First-principles data

formula	case	method	remark	ΔQ relative to Hf self-diffusion (ΔE_m − E_b, vacancy mechanism, E_b > 0 for attraction) [eV]
Pt-for-Hf substitution in amorphous Hf41Si11N48	sample mean, one value per site	RPBE on r2SCAN geometries	not checked against measurements; a learned potential made the glass; some hops differ from the host atom's; some hops don't start from their lowest state; some hops end in hardly any well; sites were chosen for an easy hop of the host's atom	0.04